First-principles data

## MgCo2O3 [Immm]
r²SCAN results
remark: not the ground state
largest spin moment on one atom: 2.647 μB
density of states within about 0.4 eV of the Fermi level: 0.654 states/eV per atom

## CaAuBi2 [I4/mmm]
PET-OMAD-S (machine-learned potential) results
lowest optical phonon at the zone centre (negative if imaginary): 27.05 cm⁻¹

## Sc4Mo4B5C [P1]
r²SCAN results
formation energy: -0.31 eV per atom

## Cs₂SnHgBr₆ [No. 148], (112̄0)-oriented surface, film thickness 12.0 Å
HSE06 results
electron affinity: 4.26 eV